With PBEsol, we obtain for a single Co adatom on Al(111) with 0.25 ML Mn substituted into the top layer (remark: not checked against measurements; the adatom is metastable, as it's lower once it enters or rearranges the surface; the adatom is partly embedded, or the surface buckles under it; functionals disagree on its spin; the added element's arrangement is assumed) a barrier for exchange with a surface atom of 0.152 eV. With RPBE, we obtain for a single Mo adatom on Ta(110) with 0.25 ML Mg substituted into the top layer (remark: not checked against measurements; the adatom is metastable, as it's lower once it enters or rearranges the surface; the added element's arrangement is assumed) a barrier for exchange with a surface atom of 0.771 eV.